First-principles data

compound; symmetry; system; method; result
Al3 Pd1 Sc3 Si2; P31m; -; AM05; N(E) within ~0.4 eV of EF 0.433 states/eV per atom
Al1 Si1 Y1; P31m; neutral antisite silicon on the aluminum sublattice, 54-atom cell; LDA; N(E) within ~0.4 eV of EF 0.421 states/eV per atom
Hf3 N8 Ti5; R-3m; zirconium-for-hafnium substitution (site 1 of 2), 16.7% Zr; MS1; N(E) within ~0.4 eV of EF 0.371 states/eV per atom
In5 Mg1 Zr2; Pbam; cadmium-for-indium substitution (site 2 of 3), 1 in 20; HSE06; N(E) within ~0.4 eV of EF 0.306 states/eV per atom
Ge1 Si4 Sn5; Cm; -; optB88-vdW; N(E) within ~0.4 eV of EF 0.097 states/eV per atom
Mo1 S8 Ti1 W2; P3m1; neutral antisite tungsten on the titanium sublattice, 48-atom cell; r2SCAN+D3(BJ); N(E) within ~0.4 eV of EF 0.168 states/eV per atom
Al5 Mo1; C2/c; silver-for-aluminum substitution (next to 10 Al and 2 Mo), 1 in 30; PBEsol; N(E) within ~0.4 eV of EF 0.210 states/eV per atom
Ag1 S2 Se1 Y4; P2/m; chlorine-for-sulfur substitution (site 2 of 2), 1 in 8; PBEsol; N(E) within ~0.4 eV of EF 0.539 states/eV per atom
Bi3 In3 Se8; R-3m; silicon-for-bismuth substitution, 1 in 6; r2SCAN; N(E) within ~0.4 eV of EF 0.213 states/eV per atom
Ga1 Mo1 Nb1 Ti1; P4mm; germanium-for-gallium substitution, 1 in 8; HSE06; N(E) within ~0.4 eV of EF 0.329 states/eV per atom
Cu1 H2 Ti2; I4/mmm; gold-for-copper substitution, 1 in 5; PBEsol; N(E) within ~0.4 eV of EF 0.762 states/eV per atom
Nb3Mo3CoAl; R3; Au substituting for Co, 1 in 4; PBEsol; "N(E) within ~0.4 eV of EF 1.054 states/eV per atom; spin polarization near the Fermi level -0.29 %; total spin magnetic moment of the cell 4.945 μB; largest atomic spin magnetic moment 0.970 μB"